{"formula": "amorphous ternary oxide containing indium and gallium in a mole ratio of 2 to 1", "case": "O atom (of a hydroxyl; neighbours In at 2.22 Å (which has 6 O), In at 2.24 Å (5 O), In at 2.41 Å (4 O); H at 0.989 Å; 0.99 Å from the defect) at interstitial H (charge -1; as a hydroxyl; nearest metals Ga at 2.4 Å, In at 2.5 Å, In at 2.6 Å, In at 2.6 Å and In at 2.9 Å)", "xc": "LAK on r²SCAN geometries", "remark": "such values missed their lab check; a learned potential made the glass; it may ionize in a larger cell; metals trap two of the electrons, and in HSE06 such forms are almost never as stable as charge +1", "C_Q(¹⁷O) [MHz]": -4.79, "quadrupolar asymmetry parameter ηQ": 0.09}
{"formula": "ScAl", "sg": "Pm-3m", "case": "Y on Sc's site, rich limits set by the pure elements or spontaneous vacancies, ignoring other compounds", "xc": "RPBE on r²SCAN geometries", "remark": "not checked against measurements", "Y impurity formation energy in the Sc-rich limit, referenced to bulk Y [eV]": 0.21, "Y impurity formation energy in the Al-rich limit, referenced to bulk Y [eV]": -0.65}
{"formula": "product complex of the gas-phase abstraction MoO2(acac)2 + OH → MoO2(CH3C(O)CHC(CH2)O)(acac) + H2O", "case": "doublet; acac: acetylacetonate", "xc": "PBE0-D3(BJ)//ωB97X-D3(BJ)", "remark": "not checked against measurements", "enthalpy at 298 K with respect to the infinitely separated reactants [kJ mol⁻¹]": -136.7}
{"formula": "wurtzite Al₀.₈₆B₀.₁₄N(0001) capacitor with short-circuited Al(111) electrodes", "case": "8 cation planes thick, ordered alloy with zigzag chains of the rarer cation, fcc Al strained to fit the film, abrupt single-domain model", "xc": "LDA on r²SCAN+rVV10 geometries", "remark": "not checked against measurements; the electrode is strained by up to 5.2%; an electrode reconstructed", "out-of-plane internal field E_int in the film (positive if parallel to the polarization) [MV/cm]": 0.1}
{"formula": "interstitial In near the interface of amorphous Al2O3 on amorphous InGaZn4O7", "case": "4.5 Å into the amorphous Al2O3 from interface 2, bonded to 6 O at charge +3, bonded to 1 Al + 1 O at charge +1", "xc": "r2SCAN meta-GGA", "remark": "one site in one model; shallow levels aren't counted", "charge state stable throughout the band gap of amorphous InGaZn₄O₇ [e]": 3}
{"formula": "Cu₃Al intermetallic", "sg": "Pmmn, no. 59", "case": "free-standing 0.77 nm diameter [010] nanowire, with the a axis shorter than b, 20 atoms per repeat, as Al5Cu15, 300 K, current along the wire", "xc": "PBEsol on rescaled r²SCAN geometries", "remark": "not checked against measurements", "G_ball (ΔEF = -0.2 eV) [G₀]": 5.64, "G_ball (ΔEF = -0.1 eV) [G₀]": 5.32, "G_ball (ΔEF = +0.1 eV) [G₀]": 6.03, "G_ball (ΔEF = +0.2 eV) [G₀]": 7.12}
{"formula": "gas-phase ligand exchange Pt(CH3)3Cp + SiH3N(CH3)2 → Pt(N(CH3)2)(CH3)2Cp + SiH3CH3", "xc": "transition-state theory with Eckart tunneling on ωB97M-V//ωB97X-D3(BJ)", "remark": "not checked against measurements", "log10 of the per-collision reaction probability at 100 °C in the high-pressure limit": -33.9, "log10 of the per-collision reaction probability at 200 °C in the high-pressure limit": -28.4, "log10 of the per-collision reaction probability at 300 °C in the high-pressure limit": -24.7, "log10 of the per-collision reaction probability at 400 °C in the high-pressure limit": -22.2}
{"formula": "a parallel bilayer of GaS midway between AbbA BccB and AbbA CaaC stacking", "case": "under a vertical pressure of 8 GPa, sites lettered from the bottom, anions in capitals", "xc": "r²SCAN+rVV10", "remark": "not checked against measurements", "enthalpy (energy) relative to the AbbA BccB stacking [meV per unit cell]": 70.02, "vertical distance between the nearest atomic planes of adjacent layers [angstrom]": 2.671}
{"formula": "Hf(HF)NF₃ adsorbed on the Hf/N termination of HfN(100)", "xc": "rev-vdW-DF2", "shortest adsorbate-to-substrate Hf–N bond distance [angstrom]": 2.15, "d_min(Hf_ads-Hf_surf) [angstrom]": 3.01, "shortest adsorbate-to-substrate F–Hf bond distance [angstrom]": 2.18, "shortest adsorbate-to-substrate N–Hf bond distance [angstrom]": 1.98, "maximum Hf–F bond distance in the adsorbate [angstrom]": 2.52, "d_F–H of the adsorbed species [angstrom]": 1.01}
{"formula": "single Ru adatom at a triangular-microfacet step edge (B step) on the (0001) face of Re", "xc": "RPBE", "remark": "the same calculation in r2SCAN+rVV10 missed its lab check on barriers", "activation energy for adatom hopping on the upper terrace [eV]": 0.464, "energy barrier for hops parallel to the step, at its lower edge [eV]": 0.486, "hopping barrier for interlayer transport down the step, measured from the upper-edge site [eV]": 0.653, "saddle-point energy for hopping down the step relative to the terrace-diffusion saddle point [eV]": 0.270, "exchange barrier for interlayer transport down the step, measured from the upper-edge site [eV]": 0.729, "additional step-edge barrier for exchange descent, taken as descent saddle energy minus terrace saddle energy [eV]": 0.346}
{"formula": "tantalum carbide", "sg": "Fm3̄m, no. 225", "case": "Irᵢ", "xc": "RPBE on r²SCAN geometries", "remark": "not checked against measurements; it pushes an atom of C off its site", "Ir defect formation energy (reference: elemental bulk Ir) [eV]": 8.87}
{"formula": "O-site vacancy in amorphous quaternary Ga–Sn–Zn–O, Ga:Sn:Zn = 1:2:4", "xc": "DD-PBE0", "remark": "a learned potential made the glass; not checked against measurements; some of its traps are shallow in r2SCAN, and may ionise in a larger cell", "standard deviation of the (+2/0) charge transition level over sites [eV]": 0.55, "standard deviation over sites of the transition level ε(+2/0), including any exothermic hop at each charge [eV]": 0.43, "standard deviation among sites of the +2/0 charge transition level, both charge states confined to one site [eV]": 0.30}